Computed values

At the r²SCAN+rVV10 level, Pd₂N₂F₃ in C2/m shows a stiffness coefficient c46 of -0.9 GPa. According to r²SCAN+rVV10, C₂₆H₄₂N₄ in P1̄ has a stiffness coefficient c24 of 0.2 GPa, a stiffness coefficient c25 of 0.3 GPa, a stiffness coefficient c26 of 2.2 GPa, a stiffness coefficient c34 of 3.1 GPa, a stiffness coefficient c35 of -0.5 GPa and a stiffness coefficient c36 of -0.5 GPa. At the r²SCAN+U+rVV10 level, Fe(H2PO4)2·2H2O in P21/c shows a stiffness coefficient c11 of 72.5 GPa, a stiffness coefficient c12 of 39.8 GPa, a stiffness coefficient c13 of 30.8 GPa, a stiffness coefficient c22 of 103 GPa, a stiffness coefficient c23 of 48.9 GPa and a stiffness coefficient c33 of 85.2 GPa. At the DFT-r2SCAN level, ordered In₀.₅Al₀.₅N in I4̄2d shows a stiffness coefficient c11 of 247 GPa, a stiffness coefficient c12 of 138 GPa, a stiffness coefficient c13 of 141 GPa, a stiffness coefficient c33 of 228 GPa, a stiffness coefficient c44 of 133 GPa and a stiffness coefficient c66 of 125 GPa.